DFT results

We ran r2SCAN+rVV10 on A15 V$_3$Ir(221) surface (Pm$\bar{3}$n, No. 223) and found that its work function is 4.2 eV. When Ti$_2$Cu$_3$(110) surface (P4/nmm, No. 129) is calculated with DFT (r2SCAN), the work function is 4.5 eV. We ran DFT (r2SCAN) on ordered ScMg$_{0.5}$Hg$_{0.5}$(110) surface (Fm$\bar{3}$m, No. 225) and found that its work function is 3.9 eV. When the (001) surface of ZrNiIr (Imma) (no spin) is calculated with DFT (r2SCAN), the work function is 4.1 eV. We ran DFT (r2SCAN) on Gd$_3$AlO(221) surface (Pm$\bar{3}$m, No. 221) and found that its work function is 3.1 eV. We ran DFT (r2SCAN) on Zr$_2$TaGe$_2$(201) surface (P4/mbm, No. 127) and found that its work function is 4.2 eV. When Li$_2$AgIn$_2$(01$\bar{1}$5) surface (R$\bar{3}$m, No. 166) is calculated with DFT (r2SCAN), the work function is 4.0 eV. When TiNi$_6$Zn$_5$(021) surface (Cmmm, No. 65) (no spin) is calculated with DFT (r2SCAN), the work function is 4.8 eV. When the (151) surface of Ba2GaN (Cmcm) is calculated with DFT (r2SCAN), the work function is 1.7 eV. We ran DFT (r2SCAN) on a (11-22) slab of Al6Pt4Sm (P-6m2, hexagonal) and found that its work function is 4.1 eV. When HfAu$_2$(110) surface (I4/mmm, No. 139) is calculated with DFT (r2SCAN), the work function is 4.5 eV. We ran r2SCAN+rVV10 on the (110) surface of LiScSb (P4/nmm) and found that its work function is 2.7 eV. We ran DFT (r2SCAN) on the (211) surface of A15 Nb3Al (Pm-3n) and found that its work function is 3.9 eV. When Pr$_2$ScSi$_2$(100) surface (P4/mbm, No. 127) is calculated with DFT (r2SCAN), the work function is 3.3 eV. When the (021) surface of Ti2N (Cmcm) is calculated with DFT (PBEsol), the work function is 3.2 eV. When MgZr$_8$(111) surface (Cmcm, No. 63) is calculated with DFT (r2SCAN), the work function is 3.5 eV.